First-principles data

YAl2GaN4 (Cmmm), on the lattice of ScAl2GaN4
functional: DFT (r2SCAN)
remark: doubtful
harmonic mean of the directional hole effective masses: 0.641 m₀

SrGeBr6 (Fm-3m)
functional: SCAN
remark: doubtful
harmonic mean of the directional hole effective masses: 1.640 m₀

orthorhombic barium titanate
functional: DFT-PBEsol
remark: doubtful
harmonic mean of the directional hole effective masses: 1.196 m₀

C5H8NO3PS (P2_1/c), at 1.5 gigapascals
functional: TASK
remark: doubtful
harmonic mean of the directional hole effective masses: 4.521 m₀